First-principles data

HSE06 gives a Br atom occupying an O lattice site in β-Ga2O3 (charge +2, spin 1/2, on the O site with 3 Ga at a mean 1.91 Å, about C1 symmetry, nucleus: Br with 3 Ga at 2.48 to 2.64 Å and 2 O at 2.51 to 2.81 Å, part of the defect, 2.51 Å from the atom with the most spin) (remark: this charge is never the stable one; the isotropic part lacks core polarization) a ⁷⁹Br Fermi-contact hyperfine constant of 352 MHz and an anisotropic ⁷⁹Br hyperfine constant b (A∥ = a + 2b) of 244 MHz.